formula & case & method & remark & result \\
\hline
am-SiO$_2$ with a surface OH concentration of 4.1 per nm² & C atom (in C3H9OSi; bonded to 2 H, O and C) of the adsorbed product of the step O-H* + SiHMe(OEt)2 → O-SiHMe(OEt)* + EtOH, at a coverage of 0.69/nm² & r2SCAN on r2SCAN+rVV10 geometries & one small patch, and a learned potential made the glass; the surface is metastable, as it has a lower form; the product may have lower forms & initial-state Bader charge of C (no core hole) 0.46 e; final-state Bader charge of C, including the core-hole charge -0.59 e; number of electrons gained by the adsorbate on core-hole formation from Bader analysis, which overestimates the charge transfer 0.07 \\
amorphous In-Ga-O with In:Ga = 1:5 & Ga atom (bonded to 5 O; to 4 O without the defect; 3.28 Å from the defect) at an O vacancy (charge +2; the missing O was bonded to 3 Ga; nearest metals Ga at 1.7 Å, Ga at 2.1 Å, Ga at 2.2 Å, Ga at 2.5 Å and Ga at 3.3 Å) & r2SCAN & not checked against measurements; a learned potential made the glass; without the cell's charged background, about 0.2 eV higher per unit of positive charge; with the core hole its sign may differ & initial-state ΔBE(Ga 1s) vs. the Ga mean in the defect-free film -0.13 eV; initial-state ΔBE(Ga 1s) vs. the same atom without the defect 0.01 eV \\